We ran r2SCAN+U on MnSrO2I (space group Cmcm) and found that its density is 4.64 g/cm³ and its energy above competing phases is -38 meV/atom.

We ran DFT (r2SCAN) on warwickite MgScO4B and found that its density is 3.35 g/cm³, its energy above competing phases is -11 meV/atom and its cohesive energy is 6.55 eV/atom. Experiment gives MgScO4B (Pnma) a density of 3.325 g/cm³ (warwickite, X-ray diffraction).